Computed values

GAM run on trigonal Bi3RuSc2O9 in #164, in the unit cell of Bi3RuFe2O9 finished: net spin moment = 0.08 μB/atom